Calculated properties

crystal & space group & functional & result \\
\hline
Ba$_{3}$AmTa$_{2}$O$_{9}$ & P-3m1, no. 164 & r2SCAN & electric field gradient V$_{zz}$ at Ta 4.69 ×10²¹ V/m²; η$_{Q}$(Ta) 0.00; Ta quadrupolar coupling constant C$_{Q}$ (absolute value) 359 MHz; position of the highest-frequency peak in the tantalum NQR spectrum 77.0 MHz \\
LiCu$_{5}$F$_{12}$ & Cmmm, no. 65 & r2SCAN & electric field gradient V$_{zz}$ at Li 0.06 ×10²¹ V/m²; η$_{Q}$(Li) 0.50; Li quadrupolar coupling constant C$_{Q}$ (absolute value) 0.062 MHz; position of the highest-frequency peak in the lithium NQR spectrum 0.032 MHz \\
Rb$_{3}$CeY$_{2}$Te$_{6}$ & C2/m, no. 12 & r2SCAN+rVV10 & electric field gradient V$_{zz}$ at Y 0.28 ×10²¹ V/m²; η$_{Q}$(Y) 0.24 \\
NiRh6Pd & C2/m & r2SCAN & electric field gradient V$_{zz}$ at Ni -0.89 ×10²¹ V/m²; η$_{Q}$(Ni) 0.09; Ni quadrupolar coupling constant C$_{Q}$ (absolute value) 3.47 MHz; position of the highest-frequency peak in the nickel NQR spectrum 1.74 MHz; electric field gradient V$_{zz}$ at Pd -0.47 ×10²¹ V/m²; η$_{Q}$(Pd) 0.69 \\
Pd$_{8}$AgGa$_{2}$ & C2/m, no. 12 & r2SCAN & electric field gradient V$_{zz}$ at Ag -1.37 ×10²¹ V/m²; η$_{Q}$(Ag) 0.65; electric field gradient V$_{zz}$ at Ga -3.27 ×10²¹ V/m²; η$_{Q}$(Ga) 0.93; Ga quadrupolar coupling constant C$_{Q}$ (absolute value) 13.5 MHz; position of the highest-frequency peak in the gallium NQR spectrum 7.66 MHz \\
Am(CN$_{2}$)Cl & P2$_{1}$/m, no. 11 & r2SCAN & electric field gradient V$_{zz}$ at C -4.07 ×10²¹ V/m²; η$_{Q}$(C) 0.23; electric field gradient V$_{zz}$ at Cl 2.75 ×10²¹ V/m²; η$_{Q}$(Cl) 0.93; Cl quadrupolar coupling constant C$_{Q}$ (absolute value) 5.43 MHz; position of the highest-frequency peak in the chlorine NQR spectrum 3.08 MHz \\
ErCrO$_{4}$ & I4$_{1}$/a, no. 88 & r2SCAN+U & electric field gradient V$_{zz}$ at Cr -4.14 ×10²¹ V/m²; η$_{Q}$(Cr) 0.00; Cr quadrupolar coupling constant C$_{Q}$ (absolute value) 15.0 MHz; position of the highest-frequency peak in the chromium NQR spectrum 7.51 MHz; electric field gradient V$_{zz}$ at O 5.27 ×10²¹ V/m²; η$_{Q}$(O) 0.68 \\
Sr$_{2}$GdCu$_{2}$RuO$_{8}$ & P4/mmm, no. 123 & r2SCAN+U & electric field gradient V$_{zz}$ at Sr 2.62 ×10²¹ V/m²; η$_{Q}$(Sr) 0.00; Sr quadrupolar coupling constant C$_{Q}$ (absolute value) 19.4 MHz; position of the highest-frequency peak in the strontium NQR spectrum 3.23 MHz; electric field gradient V$_{zz}$ at Gd -6.23 ×10²¹ V/m²; η$_{Q}$(Gd) 0.00 \\
ZrCo$_{2}$Ni$_{4}$ & I4/mmm, no. 139 & r2SCAN & electric field gradient V$_{zz}$ at Zr -0.95 ×10²¹ V/m²; η$_{Q}$(Zr) 0.00; Zr quadrupolar coupling constant C$_{Q}$ (absolute value) 4.03 MHz; position of the highest-frequency peak in the zirconium NQR spectrum 1.21 MHz; electric field gradient V$_{zz}$ at Co -2.61 ×10²¹ V/m²; η$_{Q}$(Co) 0.00 \\
Ba$_{4}$SbTe$_{2}$I & P2/m, no. 10 & r2SCAN+rVV10 & electric field gradient V$_{zz}$ at Sb 3.56 ×10²¹ V/m²; η$_{Q}$(Sb) 0.14; Sb quadrupolar coupling constant C$_{Q}$ (absolute value) 46.8 MHz; position of the highest-frequency peak in the antimony NQR spectrum 14.0 MHz; electric field gradient V$_{zz}$ at I -5.16 ×10²¹ V/m²; η$_{Q}$(I) 0.21 \\
Co$_{2}$ZnGa$_{5}$ & P4$_{2}$/m, no. 84 & r2SCAN & electric field gradient V$_{zz}$ at Co 0.82 ×10²¹ V/m²; η$_{Q}$(Co) 0.84; Co quadrupolar coupling constant C$_{Q}$ (absolute value) 8.35 MHz; position of the highest-frequency peak in the cobalt NQR spectrum 1.66 MHz; electric field gradient V$_{zz}$ at Zn -12.0 ×10²¹ V/m²; η$_{Q}$(Zn) 0.07 \\
CuSnGeTe$_{3}$ & P2$_{1}$/m, no. 11 & r2SCAN+rVV10 & electric field gradient V$_{zz}$ at Ge -2.86 ×10²¹ V/m²; η$_{Q}$(Ge) 0.14; Ge quadrupolar coupling constant C$_{Q}$ (absolute value) 13.5 MHz; position of the highest-frequency peak in the germanium NQR spectrum 2.25 MHz \\
Zr$_{4}$InSnN$_{2}$ & P-6m2, no. 187 & r2SCAN & electric field gradient V$_{zz}$ at In -24.7 ×10²¹ V/m²; η$_{Q}$(In) 0.00; In quadrupolar coupling constant C$_{Q}$ (absolute value) 461 MHz; position of the highest-frequency peak in the indium NQR spectrum 76.9 MHz; electric field gradient V$_{zz}$ at Sn -27.8 ×10²¹ V/m²; η$_{Q}$(Sn) 0.00 \\
ordered Sr$_{0.5}$Ca$_{0.5}$Ni & Amm2, no. 38 & r2SCAN & electric field gradient V$_{zz}$ at Sr 3.89 ×10²¹ V/m²; η$_{Q}$(Sr) 0.89; Sr quadrupolar coupling constant C$_{Q}$ (absolute value) 28.7 MHz; position of the highest-frequency peak in the strontium NQR spectrum 4.47 MHz; electric field gradient V$_{zz}$ at Ca -2.25 ×10²¹ V/m²; η$_{Q}$(Ca) 0.03 \\
Hf$_{2}$ZrNiPd$_{3}$As$_{4}$ & Pm, no. 6 & r2SCAN & electric field gradient V$_{zz}$ at Zr -3.18 ×10²¹ V/m²; η$_{Q}$(Zr) 0.39; Zr quadrupolar coupling constant C$_{Q}$ (absolute value) 13.5 MHz; position of the highest-frequency peak in the zirconium NQR spectrum 3.94 MHz; electric field gradient V$_{zz}$ at Ni 4.04 ×10²¹ V/m²; η$_{Q}$(Ni) 0.30 \\
TiCuGaAl & Pmmm, no. 47 & r2SCAN & electric field gradient V$_{zz}$ at Al 2.39 ×10²¹ V/m²; η$_{Q}$(Al) 0.47; Al quadrupolar coupling constant C$_{Q}$ (absolute value) 8.46 MHz; position of the highest-frequency peak in the aluminum NQR spectrum 2.44 MHz \\